At the DFT (PBEsol) level, MoSeTe (space group P-6m2) (remark: doubtful) shows a directional harmonic mean hole mass ⟨1/mh*⟩⁻¹ of 0.925 m_0.
According to DFT (PBEsol), Cu2Pt3Co (space group P3m1) (-3% isotropic strain within the (11-20) plane) has a magnetic moment per atom of 0.37 Bohr magnetons per atom.
According to r2SCAN meta-GGA, PtPdNi2 (space group R3m) (on the lattice of FePdNi2) has a calculated band gap of 0.00 eV.
At the DFT (PBE) level, Pt3PdGe2Si2 (space group Pm) (+2.4% isotropic strain within the (001) plane) shows an a-axis lattice constant of 5.937 angstrom, a length of lattice vector b of 3.715 angstrom, a lattice parameter c of 5.968 angstrom, a ρ of 11.27 g cm⁻³, an average nearest-neighbor distance of 2.488 angstrom and a shortest Si–neighbor distance in the first coordination shell of 2.438 angstrom.
According to DFT (PBEsol), Al2AgCu2 (space group R-3m) (remark: doubtful) has a lattice parameter c of 31.50 angstrom.
At the r2SCAN meta-GGA level, RhPt3O8 (space group P2/m) shows a max. atomic spin moment ms of 0.485 μB.
According to MACE-MPA-0+D3(BJ) (machine-learned potential), AgP2SbSe6 (space group C2) has an atomic volume of 25.2 Å³ per atom.
According to DFT (PBEsol), CrNaS2 (space group P-3m1) has a magnetic moment per atom of 0.75 Bohr magnetons per atom.
According to DFT-LDA, AlGe2TaO6 (space group Fm-3m) (P = 2.5 GPa) has an average electron effective mass of 0.27 m_0.
According to DFT (PBEsol), RuZrN2 (space group R-3m) (+1.5% [11-20] uniaxial strain) has a lattice parameter c of 13.21 angstrom, a ρ of 8.791 g cm⁻³, an average nearest-neighbor distance of 2.169 angstrom, a shortest Ru–neighbor distance in the first coordination shell of 2.145 angstrom, a longest Ru–neighbour distance in the first coordination sphere of 2.160 angstrom and a mean strain normal to the load axis of -0.413 %.
According to MACE-MPA-0 (machine-learned potential), ordered Sn0.5Ge0.5O2 (space group Cmmm) (under +0.75% shear between [100] and [001]) has a strain energy per atom of 0.265 meV per atom and a shear stress of 1.024 GPa.
According to DFT (PBEsol), Sn6Cu5Au (space group C2/m) (+1% [100] uniaxial strain) has an a-axis lattice constant of 21.83 angstrom, a length of lattice vector b of 4.126 angstrom, a lattice parameter c of 5.092 angstrom, a ρ of 8.885 g cm⁻³, an average nearest-neighbor distance of 2.613 angstrom and a shortest Au–neighbor distance in the first coordination shell of 2.546 angstrom.